r2SCAN+rVV10 run on lone C ad-atom on Al(111) finished: minimum adatom–Al distance at the TS of the lowest-barrier hop = 1.89 Å, hTS of the easiest hop (zero at the clean surface's outermost atom) = 0.77 Å, adatom spin moment magnitude (Hirshfeld) at the lowest-barrier hopping saddle point = 0.00 μB